DFT results

Within r²SCAN+rVV10, wurtzite AlN with Mg on 16.7% of the cation sites and Hf on 16.7% of the cation sites ((0001) film at +1% biaxial strain, one quasi-random Al32Mg8Hf8N48 cell) is found to have a mean Born effective charge of N, ⊥ c of -2.64 e and a mean c-axis Born effective charge of N of -2.86 e.
wurtzite-structure GaN containing 16.7 at.% calcium and 16.7 at.% silicon relative to total cations ((0001) film, -2% biaxial strain, one Ga32Ca8Si8N48 SQS) was studied in r²SCAN+rVV10, where its mean Born effective charge of N, ⊥ c equals -2.66 e and its mean c-axis Born effective charge of N equals -2.77 e.
wurtzite Al0.75Sc0.25N with 16.7% La on the cation sublattice ((0001) film, +1% biaxial strain, one Al28Sc12La8N48 SQS) was studied in r²SCAN+rVV10, where its mean Born effective charge of N, ⊥ c equals -2.97 e and its mean c-axis Born effective charge of N equals -3.09 e.
Within r²SCAN+rVV10, wurtzite Al0.67Sc0.33N with 2.08% B on the cation sublattice (zero stress, one Al31Sc16BN48 special quasirandom structure (SQS)) is found to have a mean Born effective charge of N, ⊥ c of -2.75 e and a mean c-axis Born effective charge of N of -2.94 e.
Within r²SCAN+rVV10, wurtzite Al0.75Sc0.25N with Y on 8.33% of the cation sites ((0001) film at +2% biaxial strain, one quasi-random Al32Sc12Y4N48 cell) is found to have a mean Born effective charge of N, ⊥ c of -2.77 e and a mean c-axis Born effective charge of N of -2.98 e.
wurtzite-structure AlN containing 25 at.% beryllium and 25 at.% tin relative to total cations (zero stress, one Al24Be12Sn12N48 special quasirandom structure (SQS)) was studied in r²SCAN+rVV10, where its mean Born effective charge of N, ⊥ c equals -2.55 e and its mean c-axis Born effective charge of N equals -2.74 e.
wurtzite-structure AlN containing 8.33 at.% zinc and 8.33 at.% silicon relative to total cations ((0001) film, -1% biaxial strain, one Al40Zn4Si4N48 SQS) was studied in r²SCAN+rVV10, where its mean Born effective charge of N, ⊥ c equals -2.53 e and its mean c-axis Born effective charge of N equals -2.68 e.
Within r²SCAN+rVV10, wurtzite Al0.75Sc0.25N with 16.7% Ga on the cation sublattice (zero stress, one Al28Sc12Ga8N48 special quasirandom structure (SQS)) is found to have a mean Born effective charge of N, ⊥ c of -2.72 e and a mean c-axis Born effective charge of N of -2.87 e.
Within r²SCAN+rVV10, wurtzite-structure AlN containing 8.33 at.% magnesium and 4.17 at.% tantalum relative to total cations (zero stress, one Al42Mg4Ta2N48 special quasirandom structure (SQS)) is found to have a mean Born effective charge of N, ⊥ c of -2.54 e and a mean c-axis Born effective charge of N of -2.71 e.
wurtzite Al0.75Sc0.25N with 16.7% Ga on the cation sublattice ((0001) film, -2% biaxial strain, one Al28Sc12Ga8N48 SQS) was studied in r²SCAN+rVV10, where its mean Born effective charge of N, ⊥ c equals -2.71 e and its mean c-axis Born effective charge of N equals -2.83 e.
Within r²SCAN+rVV10, wurtzite-structure AlN containing 16.7 at.% zinc and 16.7 at.% titanium relative to total cations ((0001) film, -3% biaxial strain, one Al32Zn8Ti8N48 SQS) is found to have a mean Born effective charge of N, ⊥ c of -2.67 e and a mean c-axis Born effective charge of N of -2.80 e.
Within r²SCAN+rVV10, wurtzite GaN with Sr on 12.5% of the cation sites and Sn on 12.5% of the cation sites (stress-free, one quasi-random Ga36Sr6Sn6N48 cell) (remark: the gap is narrow, which makes responses unsure) is found to have a mean Born effective charge of N, ⊥ c of -2.72 e and a mean c-axis Born effective charge of N of -2.80 e.
wurtzite Al0.75Sc0.25N with 16.7% Y on the cation sublattice ((0001) film, +2% biaxial strain, one Al28Sc12Y8N48 SQS) was studied in r²SCAN+rVV10, where its mean Born effective charge of N, ⊥ c equals -2.83 e and its mean c-axis Born effective charge of N equals -3.04 e.
wurtzite-structure AlN containing 8.33 at.% zinc and 8.33 at.% titanium relative to total cations (zero stress, one Al40Zn4Ti4N48 special quasirandom structure (SQS)) was studied in r²SCAN+rVV10, where its mean Born effective charge of N, ⊥ c equals -2.59 e and its mean c-axis Born effective charge of N equals -2.80 e.
Within r²SCAN+rVV10, wurtzite Ga0.75Sc0.25N with 50% Al on the cation sublattice (zero stress, one Al24Sc12Ga12N48 special quasirandom structure (SQS)) is found to have a mean Born effective charge of N, ⊥ c of -2.72 e and a mean c-axis Born effective charge of N of -2.88 e.
wurtzite AlN with Ca on 16.7% of the cation sites and Zr on 16.7% of the cation sites ((0001) film at -3% biaxial strain, one quasi-random Al32Ca8Zr8N48 cell) was studied in r²SCAN+rVV10, where its mean Born effective charge of N, ⊥ c equals -2.76 e and its mean c-axis Born effective charge of N equals -2.85 e.